Calculated properties

Calculations on an O atom (bonded to 2 In, 1 Ga and 1 Zn; 2.63 Å from the defect) at an O vacancy (charge 0; the missing O was bonded to 2 In and 2 Ga; nearest metals In at 1.6 Å, Ga at 2.0 Å, Ga at 2.4 Å, In at 2.6 Å and Zn at 2.9 Å) in amorphous InGaZnO4 with HSE06 on r²SCAN geometries (remark: such values missed their lab check; a learned potential made the glass; the sign means little, as η is near 1) yield a quadrupole coupling C_Q of ¹⁷O of -3.74 MHz.